First-principles data

Crystal	Space group	System	Functional	D(E) averaged from about 0.2 eV below to about 0.2 eV above EF [states/eV per atom]
Ta2ZnSi	Pmmm	fixed Ta2ZnGe cell	DFT-PBE	0.463